KScGe<sub>2</sub>O<sub>6</sub> [C2/c], wavelength: 589; HSE06 with independent particles; absorption coefficient at 589 nm on HSE06's bands: 0 per μm; electronic permittivity by independent particles on HSE06's bands: 2.99; Abbe number on HSE06's bands: 50.6